r2SCAN gives CrMn (Pm-3m) a formation energy per atom of 0.02 eV atom⁻¹.
r2SCAN gives Cu2Ru2O5 (Pna2_1) a formation energy per atom of -0.80 eV atom⁻¹.
r2SCAN+rVV10 predicts that Zr(CO3)2 (P31c) has a formation energy per atom of -2.16 eV atom⁻¹.
HSE06+D3 gives PtGa2SiS6 (P4_2/m) a formation energy per atom of -0.71 eV atom⁻¹.
r2SCAN+rVV10 gives Al2HfTe5 (Cmcm) a formation energy per atom of -0.65 eV atom⁻¹.
r2SCAN gives Ti3W6Co (P4/mmm) a formation energy per atom of -0.09 eV atom⁻¹.
r2SCAN predicts that Fe9Pd3N2 (P-3m1) has a formation energy per atom of -0.09 eV atom⁻¹.
r2SCAN gives ZrGa3 (I4/mmm) (spin polarisation off) a formation energy per atom of -0.51 eV atom⁻¹.
r2SCAN+U+rVV10 gives V2O5 (P4/nmm) a formation energy per atom of -2.27 eV atom⁻¹. When V2O5 (Pmmn) is measured, the formation enthalpy is -373 kcal/mol (298 K).
r2SCAN predicts that Ca2CuIn (P63/m) has a formation energy per atom of -0.27 eV atom⁻¹.
r2SCAN predicts that SrIrO4 (P2_1/c) has a formation energy per atom of -1.65 eV atom⁻¹.
r2SCAN gives KCaRu4P4 (P4/mmm) a formation energy per atom of -0.90 eV atom⁻¹.
r2SCAN gives SrZn2AsP (I4mm) a formation energy per atom of -0.74 eV atom⁻¹.
r2SCAN predicts that AuGaSiF6 (P1) has a formation energy per atom of -2.70 eV atom⁻¹.
r2SCAN gives Nb8C (P21/m) a formation energy per atom of -0.17 eV atom⁻¹.
r2SCAN gives ZrB6 (R-3m) (spin polarisation off) a formation energy per atom of -0.36 eV atom⁻¹.